First-principles data

| Crystal | Space group | Functional | Formation energy [eV/atom] |
|---|---|---|---|
| Pb2ZrRuO6 | I4/m | MACE-MPA-0 (machine-learned potential) | -1.86 |